Calculated properties

r²SCAN predicts that S_{Se} (site 3 of 3) in Ti5Se8 (C2/m) (1 in 16) has a cell length a of 12.00 Å, a cell parameter along the b axis of 7.199 Å, a lattice parameter c of 8.620 Å, a mean distance between the dopant and its 4 nearest neighbours of 2.478 Å and a ΔV_atom/V_atom of -0.939 %.